First-principles data

| Compound | Space group | Method | Result |
|---|---|---|---|
| MgMnBi | P2<sub>1</sub>/m | r2SCAN | elongation of the Wulff shape 1.05; flatness of the crystal's equilibrium form 1.37; percentage of total facet area from the dominant form in the equilibrium morphology 45 %; mean surface energy of the equilibrium morphology 0.493 J/m2; 5 nm particle formation energy -0.021 eV per atom; sphericity (Wulff construction) 0.87 |
| Bi2Se | P-3m1 | r2SCAN+rVV10 | exfoliation energy 35.6 meV/Å^2; exfoliation energy per unit area without the van der Waals term 19.05 meV/Å^2 |